{"formula": "hexagonal MoP", "sg": "P-6m2", "case": "free-standing (0001) slab, 1.75 nm thick,, 11 atomic layers, P-terminated on both sides, T = 300 K, transport along [11-20]", "xc": "PBEsol + non-self-consistent spin-orbit coupling on rescaled r2SCAN geometries", "remark": "not checked against measurements", "ballistic conductance per width (Fermi level shifted by -0.2 eV) [G₀/nm]": 8.69, "ballistic conductance per width (Fermi level shifted by -0.1 eV) [G₀/nm]": 9.51, "ballistic conductance per width (Fermi level shifted by +0.1 eV) [G₀/nm]": 14.1, "ballistic conductance per width (Fermi level shifted by +0.2 eV) [G₀/nm]": 12.9}
{"formula": "Mn at the Mo/SiO2 coincidence phase boundary, (110) plane of Mo against the O-terminated (0001) plane of α-quartz SiO2", "case": "interfacial solute density of one atom per 1.19 nm², 17:6 surface cells in coincidence at 4.7°, SiO2 side strained by -0.9% and -4.3%", "xc": "r2SCAN meta-GGA", "remark": "not checked against measurements; an idealized interface, with no sites tried inside the SiO2; the partner has distorted", "segregation energy from a substitutional site in bulk Mo (negative if bound) (most stable site) [eV]": -0.87}
{"formula": "gaseous In(OAc)", "case": "name: (acetato)indium", "xc": "B2GP-PLYP-D3(BJ)//ωB97X-D3(BJ)", "remark": "not checked against measurements", "vertical ionization energy [eV]": 8.99, "adiabatic ionization energy [eV]": 8.84, "vertical electron affinity [eV]": 0.11, "adiabatic electron affinity [eV]": 0.19, "anion vertical detachment energy [eV]": 0.35}
{"formula": "slab model of the tetragonal ZrO2 (001) surface (P42/nmc, free-standing, 6 cation layers)", "case": "indexing cell 3.6 Å × 3.6 Å × 5.2 Å, H2O uptake of 2 per 26 Å² per side", "xc": "r2SCAN on r2SCAN+rVV10 geometries", "remark": "not checked against measurements", "energy of the crystal that it was cut from relative to the bulk monoclinic (P21/c) phase [meV per cation]": 79.8}
{"formula": "tetragonal CuTi2", "sg": "I4/mmm", "case": "r2SCAN-relaxed structure", "xc": "LAK + Boltzmann transport with a constant relaxation time", "remark": "the same calculation in r2SCAN missed its lab check on Hall coefficients for a constant mean free path", "ordinary weak-field Hall coefficient at 295 K (negative if electron-like) (field along a) [×10⁻¹⁰ m³/C]": 7.04, "ordinary weak-field Hall coefficient at 295 K (negative if electron-like) (field along c) [×10⁻¹⁰ m³/C]": 0.850, "ordinary weak-field Hall coefficient at 295 K (negative if electron-like) (averaged over directions) [×10⁻¹⁰ m³/C]": 4.97}
{"formula": "bare W(110) surface", "case": "trimethylaluminium adsorbed on a full inhibitor layer of (dimethylamino)trimethylsilane (bound by SiMe3(NMe2) → SiC5H14N* + ½ H2; 2.0 per nm²), less one molecule per cell,, at a gas pressure of 10 Pa, in a 1.48 nm² simulation cell", "xc": "transition-state theory on optB88-vdW//r2SCAN+rVV10", "remark": "not checked against measurements; with estimated vibrations", "log10 of the equilibrium fractional coverage by the intact molecule, ignoring reactions (250 °C)": 0.0}
{"formula": "antipolar orthorhombic (Pbca) Hf0.5Zr0.5O2 with Ca on 6.25% of the cation sites and Nb on 12.5% of the cation sites", "case": "stress-free, one quasi-random Hf13Zr13Nb4Ca2O64 cell", "xc": "DFT-LDA", "remark": "not checked against measurements", "energy relative to the polar Pca21 phase [meV per formula unit]": -14.9}
{"formula": "amorphous InGaZnO4 with a low mass density of 4.75 g cm⁻³", "case": "10 O atoms (those within 4 Å of the defect) at an O vacancy holding one H (charge +1; as H on metal; the missing O was bonded to 2 In and 1 Ga; nearest metals Ga at 1.7 Å, In at 2.0 Å, In at 2.4 Å, Ga at 3.3 Å and Zn at 3.8 Å)", "xc": "r2SCAN meta-GGA", "remark": "not checked against measurements; a learned potential made the glass; without the cell's charged background, about 0.2 eV higher per unit of positive charge", "mean initial-state O 1s binding-energy shift (relative to the same atoms without the defect) [eV]": 0.36}
{"formula": "amorphous In-Ga-Zn-O (In:Ga:Zn = 1:3:2)", "case": "Ga atom (bonded to 5 O; 3.93 Å from the defect) at an O vacancy holding one H (charge +1; as H on metal; the missing O was bonded to 1 Ga and 3 Zn; nearest metals Ga at 1.7 Å, Zn at 2.1 Å, Zn at 2.1 Å, Zn at 2.3 Å and Ga at 3.0 Å)", "xc": "LAK on r2SCAN geometries", "remark": "such values missed their lab check; a learned potential made the glass", "quadrupole coupling C_Q of ⁷¹Ga [MHz]": 33.5}
{"formula": "interstitial O2 molecule in a-GaZnO with Ga:Zn = 1:5", "case": "at a site beside a void where it rests at charge 0 as a triplet O2 molecule, with O bonded to Zn at 2.29 Å, and O bonded to Zn at 2.44 Å, Fermi level at the conduction band minimum, against O2 gas", "xc": "HISS", "remark": "a learned potential made the glass; not checked against measurements, and a related check on crystals missed; without dispersion; one site in one model", "formation energy (charge 0) [eV]": 1.29, "formation energy (charge -1) [eV]": -0.01}
{"formula": "bare Si(100), with buckled dimers (p(2×2))", "case": "Br atom (in Br3Ti; bonded to Ti, and to Si of the surface; one of 2 alike) of reacted TiBr4 (split into Br3Ti (on Si) and Br (on Si)), coverage 0.85 per nm²", "xc": "r2SCAN+rVV10", "remark": "other products may be lower", "bond length Br-Ti [Å]": 2.63, "bond length Br-Si (to the surface) [Å]": 2.37, "height above the adsorbate-free surface's top heavy atom [Å]": 1.6}
{"formula": "low-cristobalite SiO2(101) with single (non-geminal) silanols at an areal density of 4.9 nm⁻²", "case": "ordered monolayer of the silanetriol C7H10O3Si (O-H* + R-Si(OH)3 → O-Si(OH)2R* + H2O, R = benzyl), coverage 2.45 molecules nm⁻², 1 per surface cell", "xc": "rev-vdW-DF2", "remark": "the silanes aren't cross-linked", "mean number of bonds to the surface [per molecule]": 1, "bond length from the molecule's Si to the surface's O [Å]": 1.63}
{"formula": "the gas-phase reaction Si(OMe)3(OEt) → Si(OH)(OMe)3 + C2H4", "xc": "r2SCAN-D4//PBE0-D3(BJ)", "remark": "not checked against measurements", "activation enthalpy at 298 K (one step) [kJ/mol]": 242.0}
{"formula": "hydrogen transfer from adsorbed SiHOCH(CH2N(CH3)2)(CH3) to the Cu(111) surface leaving adsorbed SiOCH(CH2N(CH3)2)(CH3)", "xc": "harmonic transition-state theory on optB88-vdW//rev-vdW-DF2", "remark": "the same calculation in rev-vdW-DF2 missed its lab check on barriers; a lower path, on which other bonds change too, may exist", "log10 of the forward rate constant in s⁻¹ (200 °C)": 6.9, "log10 of the forward rate constant in s⁻¹ (300 °C)": 8.0, "log10 of the forward rate constant in s⁻¹ (400 °C)": 8.8, "log10 of the backward rate constant in s⁻¹ (300 °C, per site at unit coverages)": 10.1}
{"formula": "clean NiSi(010) (Pnma setting, b the shortest axis)", "case": "surface Ni atom (bonded to 4 Si, and to Cl of the adsorbate; 0.2 Å above the adsorbate-free surface's top heavy atom) beside intact adsorbed TaCl5, adsorbed at a surface density of 0.89 × 10¹⁴ per cm²", "xc": "r2SCAN ΔSCF on r2SCAN+rVV10 geometries", "remark": "its lab check passed, but had no case like this; the thin slab distorts; the surface is metastable, as it has a lower form; at best metastable, as a reacted form is lower", "core-level Ni 2p3/2 binding-energy shift (relative to the substrate's own line) [eV]": -0.82, "initial-state part of the Ni 2p3/2 shift (relative to the substrate's own line) [eV]": -0.74, "final-state (screening) part of the Ni 2p3/2 shift (relative to the substrate's own line) [eV]": -0.08}
{"formula": "In-doped wurtzite Al0.75Sc0.25N with In on 8.33% of cation sites", "case": "unstressed, disorder represented by a single Al32Sc12In4N48 quasirandom cell", "xc": "HSE06 hybrid DFT", "remark": "not checked against measurements", "lattice constant a [Å]": 3.251, "lattice constant c [Å]": 5.076}